At the ωB97M-V/SMD//B3LYP-D4 level, the Si-O bond-breaking step in wet etching of low-k SiCOH (modeled by the Si(CH3)2(OH)-OSi(OH)3 cluster) by H3PO4 in water (1 M etchant, +3 explicit H2O, direct reaction, no adduct formed) (remark: this method missed its lab check) shows a Gibbs energy of the transition state relative to the separated reactants (Si-O forms, Si-O breaks and 2 H transfers, 25 °C) of 94.6 kJ/mol and a Gibbs energy of the product complex relative to the separated reactants (25 °C) of 18.3 kJ/mol.

At the ωB97M-V/C-PCM//B3LYP-D4 level, the aqueous oxidation of the Ge-Ge bond of GeH2(GeH3)-GeH3 (a cluster model of germanium) by H2O2 with H3O⁺ (one-step oxidation mechanism, with 3 additional explicit waters, etchant as a preformed complex at 1 M) (remark: this method missed its lab check; probably too high, as this functional overestimates saddles with a long O-O bond) shows a Gibbs energy of the transition state relative to the separated reactants (2 Ge-O bonds form, Ge-Ge breaks, O-O breaks and H transfer, 25 °C) of 143.4 kJ/mol.

At the r2SCAN-D4/SMD//B3LYP-D4 level, Ta–O bond scission in TaO(OH)2-OTaO(OH)2, a molecular model of Ta2O5, via acidic hydrolysis with H3O⁺ in water (1 further explicit water, etchant at 1 mol/L, hydrolysis) (remark: this method missed its lab check; in ωB97M-V/SMD it lies below a neighboring minimum, so is no barrier from that side; includes the metal's uptake of water; the metal may hold too few waters; with so few waters the separated reactants lie too high, so the etchant seems too reactive; forms with a further bridge, which can be much lower, were left out) shows a Gibbs energy of the transition state relative to the separated reactants (Ta-O breaks, 25 °C) of 1.1 kJ/mol.

At the ωB97M-V/SMD//B3LYP-D4 level, the aqueous oxidation of the Ge-H bond of Ge(GeH3)2(SiH3)-H (a cluster model of SiGe) by peracetic acid (3 further explicit waters, etchant at 1 mol/L, one-step oxidation) (remark: this method missed its lab check; probably too high, as this functional overestimates saddles with a long O-O bond) shows a Gibbs energy of the transition state relative to the separated reactants (Ge-O forms, H-O forms, Ge-H breaks and O-O breaks, 25 °C) of 121.0 kJ/mol.

At the ωB97M-V/C-PCM//B3LYP-D4 level, the aqueous oxidation of the Si-H bond of Si(GeH3)3-H (a cluster model of SiGe) by peracetic acid (3 further explicit waters, etchant at 1 mol/L, one-step oxidation) (remark: this method missed its lab check; probably too high, as this functional overestimates saddles with a long O-O bond) shows a Gibbs energy of the transition state relative to the separated reactants (Si-O forms, H-O forms, Si-H breaks, O-O breaks and H transfer, 25 °C) of 157.2 kJ/mol.

According to PBE0-D3(BJ)/SMD//B3LYP-D4, HBr-mediated Ge–Te bond scission in the GeTe model cluster GeH2(OH)-TeGeH3 in water (3 more waters included explicitly, 1 mol dm⁻³ etchant with its components already associated, proceeds directly with no adduct) (remark: this method missed its lab check; the vibrations don't confirm a saddle) has a Gibbs energy of the transition state relative to the separated reactants (Ge-Br forms and Ge-Te breaks, 25 °C) of 58.2 kJ/mol.

According to ωB97M-V/C-PCM//B3LYP-D4, the aqueous oxidation of the Si-H bond of Si(SiH3)3-H (a cluster model of silicon) by H2O2 with HCl (3 further explicit waters, etchant at 1 mol/L, its parts already together, one-step oxidation) (remark: this method missed its lab check; probably too high, as this functional overestimates saddles with a long O-O bond) has a Gibbs energy of the transition state relative to the separated reactants (Si-O forms, H-O forms, Si-H breaks, O-O breaks and H transfer, 25 °C) of 138.7 kJ/mol.

According to ωB97M-V/C-PCM//B3LYP-D4, the aqueous oxidation of the Ge-H bond of GeH(GeH3)2-H (a cluster model of germanium) by H2O2 (4 further explicit waters, etchant at 1 mol/L, one-step oxidation) (remark: this method missed its lab check; probably too high, as this functional overestimates saddles with a long O-O bond) has a Gibbs energy of the transition state relative to the separated reactants (Ge-O forms, H-O forms, Ge-H breaks, O-O breaks and 3 H transfers, 25 °C) of 165.5 kJ/mol.

At the ωB97M-V/SMD//B3LYP-D4 level, acid-promoted hydrolysis of the Zr–N linkage in Zr(OH)3-NHZr(OH)3, a molecular model of surface-oxidised zirconium nitride, by H3O⁺ in the aqueous phase (hydrolytic pathway, 1 M etchant, 3 added explicit waters) (remark: this method missed its lab check; no saddle was found, so a constrained structure stands in for it; includes the metal's uptake of water; the metal may hold too few waters; forms with a further bridge, which can be much lower, were left out) shows a Gibbs energy of the transition state relative to the separated reactants (Zr-N breaks, 25 °C) of -110.3 kJ/mol.

According to ωB97M-V/C-PCM//B3LYP-D4, the oxidation of the Ge-Sn bond in the GeSn cluster model GeH2(OH)-SnH3 by aqueous peracetic acid (3 additional explicit water molecules, 1 M etchant, single-step oxidation) (remark: this method missed its lab check; probably too high, as this functional overestimates saddles with a long O-O bond) has a Gibbs energy of the transition state relative to the separated reactants (Ge-O forms, Sn-O forms, Ge-Sn breaks and O-O breaks, 25 °C) of 126.2 kJ/mol.

According to ωB97M-V/C-PCM//B3LYP-D4, neutral aqueous hydrolysis of MoO2(OH)–OMoO2OH (a cluster mimicking MoO3) at the Mo–O bond (hydrolysis in pure water, 3 additional explicit water molecules) (remark: this method missed its lab check; in ωB97M-V/SMD it lies below a neighboring minimum, so is no barrier from that side; includes the metal's uptake of water; the metal may hold too few waters; forms with a further bridge, which can be much lower, were left out) has a Gibbs energy of the transition state relative to the separated reactants (Mo-O breaks, 25 °C) of 14.9 kJ/mol.

According to r2SCAN-D4/SMD//B3LYP-D4, Si–O bond rupture on acid hydrolysis of Si(CH3)3-OSi(CH3)3 with H3O⁺ in aqueous medium (1 M etchant, +3 explicit H2O, direct reaction, no adduct formed) (remark: this method missed its lab check; a structure keeps a stray imaginary mode; probably too high, as the hydronium must stay beside the bond) has a Gibbs energy of the transition state relative to the separated reactants (Si-O forms and Si-O breaks, 25 °C) of 94.6 kJ/mol.

At the r2SCAN-D4/SMD//B3LYP-D4 level, Hf–O bond rupture upon OH⁻ attack on the Hf-silicate model compound HfF3-OSi(OH)3 in aqueous media (hydrolytic pathway, 1 M etchant, 3 added explicit waters) (remark: this method missed its lab check; no saddle was found, so a constrained structure stands in for it; includes the metal's uptake of water; the metal may hold too few waters; forms with a further bridge, which can be much lower, were left out) shows a Gibbs energy of the transition state relative to the separated reactants (Hf-O breaks, 25 °C) of -88.0 kJ/mol.

According to LC-ωPBE-D3(BJ)/SMD//B3LYP-D4, the aqueous cleavage of the Ge-H bond of GeH(GeH3)2-H (a cluster model of germanium) by water (helped by H3PO4) (1 M etchant, +3 explicit H2O, direct reaction, no adduct formed) (remark: this method missed its lab check) has a Gibbs energy of the transition state relative to the separated reactants (Ge-O forms, Ge-H breaks and 3 H transfers, 25 °C) of 157.9 kJ/mol and a Gibbs energy of the product complex relative to the separated reactants (25 °C) of 23.5 kJ/mol.

According to ωB97M-V/C-PCM//B3LYP-D4, the aqueous oxidation of the Si-H bond of Si(SiH3)3-H (a cluster model of silicon) by H2O2 with H3O⁺ (one-step oxidation mechanism, with 3 additional explicit waters, etchant as a preformed complex at 1 M) (remark: this method missed its lab check; probably too high, as this functional overestimates saddles with a long O-O bond) has a Gibbs energy of the transition state relative to the separated reactants (Si-O forms, H-O forms, Si-H breaks, O-O breaks and 2 H transfers, 25 °C) of 137.3 kJ/mol.

According to ωB97M-V/C-PCM//B3LYP-D4, neutral aqueous hydrolysis of Sn(OH)3–OSn(OH)3 (a cluster mimicking SnO2) at the Sn–O bond (hydrolysis in pure water, 2 additional explicit water molecules) (remark: this method missed its lab check; in ωB97M-V/SMD it lies below a neighboring minimum, so is no barrier from that side; includes the metal's uptake of water; the metal may hold too few waters; forms with a further bridge, which can be much lower, were left out) has a Gibbs energy of the transition state relative to the separated reactants (Sn-O breaks, 25 °C) of -36.2 kJ/mol.